Crystal, Symmetry, Theory, Remark, Result
HgAl2O4, Fd-3m, r²SCAN+rVV10, -, "hole mass in the heaviest direction 1.15 mₑ; holes' distance to the next band at their edge 0.00 eV; electrons' least distance to the next band, among the states near their edge 2.97 eV; holes' least distance to the next band, among the states near their edge 0.00 eV; distance from the electrons' edge to the other spin's 0.00 eV; distance from the holes' edge to the other spin's 0.00 eV"
Be2Ga2O5, C222_1, r2SCAN, -, "hole mass in the heaviest direction 33.58 mₑ; holes' distance to the next band at their edge 0.45 eV; electrons' least distance to the next band, among the states near their edge 2.72 eV; holes' least distance to the next band, among the states near their edge 0.30 eV; distance from the electrons' edge to the other spin's 0.00 eV; distance from the holes' edge to the other spin's 0.00 eV"
scheelite-type ZrGeO4, -, r²SCAN+rVV10, -, "hole mass in the heaviest direction 26.5 mₑ; holes' distance to the next band at their edge 0.00 eV; electrons' least distance to the next band, among the states near their edge 0.35 eV; holes' least distance to the next band, among the states near their edge 0.00 eV"
double perovskite Ba2MgTeO6, -, r2SCAN, -, "hole mass in the heaviest direction 2.12 mₑ; holes' distance to the next band at their edge 0.00 eV; electrons' least distance to the next band, among the states near their edge 2.77 eV; holes' least distance to the next band, among the states near their edge 0.00 eV"
BiSbIBr, C2/m, r²SCAN+rVV10, -, "hole mass in the heaviest direction 3.92 mₑ; holes' distance to the next band at their edge 0.72 eV; electrons' least distance to the next band, among the states near their edge 0.32 eV; holes' least distance to the next band, among the states near their edge 0.53 eV; mean mass of the heavier carrier 0.69 mₑ"
ZrIBr, Pnma, r2SCAN, -, "hole mass in the heaviest direction 1.22 mₑ; holes' distance to the next band at their edge 0.40 eV; electrons' least distance to the next band, among the states near their edge 0.00 eV; holes' least distance to the next band, among the states near their edge 0.13 eV; mean mass of the heavier carrier in r2SCAN 1.06 mₑ; contrast between the electrons' and the holes' directions in r2SCAN 14.6"
InCl, Fm-3m, r2SCAN, -, "hole mass in the heaviest direction 0.36 mₑ; holes' distance to the next band at their edge 3.00 eV; electrons' least distance to the next band, among the states near their edge 2.34 eV; holes' least distance to the next band, among the states near their edge 2.98 eV; limited density-of-states mass of the electrons in r2SCAN 0.80 mₑ"
AsPTe2I2, P3m1, r2SCAN, -, "hole mass in the heaviest direction 0.81 mₑ; holes' distance to the next band at their edge 0.26 eV; electrons' least distance to the next band, among the states near their edge 0.23 eV; holes' least distance to the next band, among the states near their edge 0.08 eV; mean hole mass within the layers in r2SCAN 0.47 mₑ"
Tl2PbSe2, R-3m, r²SCAN+rVV10, -, "hole mass in the heaviest direction 0.15 mₑ; holes' distance to the next band at their edge 1.71 eV; electrons' least distance to the next band, among the states near their edge 0.80 eV; holes' least distance to the next band, among the states near their edge 1.55 eV; distance from the electrons' edge to the other spin's 0.00 eV; distance from the holes' edge to the other spin's 0.00 eV"
3R-ZnIn2S4, -, r2SCAN, or more, hole mass in the heaviest direction 50 mₑ
CaCdZnP2, P2_1/m, r2SCAN, -, "hole mass in the heaviest direction 0.72 mₑ; holes' distance to the next band at their edge 0.04 eV; electrons' least distance to the next band, among the states near their edge 0.49 eV; holes' least distance to the next band, among the states near their edge 0.00 eV; mean mass of the heavier carrier 0.41 mₑ"
LuCuSe2, P3m1, r2SCAN, -, hole mass in the heaviest direction 0.886 mₑ; holes' distance to the next band at their edge 0.00 eV